DFT results

transition-state theory on HSE06-D3(BJ)//r²SCAN+rVV10 with a CCSD(T) cluster correction predicts that the etch step (*Si)3Si• + HBr(g) → (*Si)3SiBr + H(g) (the dangling bond taking Br from HBr) on Si(111), with one H on each top Si atom (1.15 nm² cell) (remark: this method missed its lab check on barriers; semilocal DFT tends to lower or remove radicals' barriers) has a log10 of the elementary-step rate per free surface site in s⁻¹ from the gas at p = 1 Torr and T = 25 °C of -2.6, a log10 of the elementary-step rate per free surface site in s⁻¹ from the gas at p = 1 Torr and T = 250 °C of 0.2, a log10 of the elementary-step rate per free surface site in s⁻¹ from the gas at p = 1 Torr and T = 600 °C of 1.9, a decadic logarithm of the barrier-crossing rate constant in s⁻¹ from the adsorbed state at 25 °C of 4.9 and a decadic logarithm of the barrier-crossing rate constant in s⁻¹ from the adsorbed state at 250 °C of 8.7.

transition-state theory on ωB97M-V//r²SCAN+rVV10 gives the ligand transfer F* + HCl → Cl* + HF, which hands Cl to a top Si atom (originally bonded to 3 O and 1 F) on alpha-cristobalite SiO2 (101) surface bearing 4.9 F per square nanometre (surface unit cell of 1.63 nm²) (remark: r2SCAN+rVV10 missed its lab check on barriers) a log10 of the gas-surface reaction rate per open site in s⁻¹ at 1 Torr and 150 °C, gas phase as the initial state of -17.6, a log10 of the gas-surface reaction rate per open site in s⁻¹ at 1 Torr and 250 °C, gas phase as the initial state of -13.7, a log10 of the gas-surface reaction rate per open site in s⁻¹ at 1 Torr and 350 °C, gas phase as the initial state of -11.0, a common logarithm of the elementary-step rate constant in s⁻¹ at 150 °C, referenced to the adsorbed state of -11.1, a common logarithm of the elementary-step rate constant in s⁻¹ at 250 °C, referenced to the adsorbed state of -6.9 and a common logarithm of the elementary-step rate constant in s⁻¹ at 350 °C, referenced to the adsorbed state of -4.1.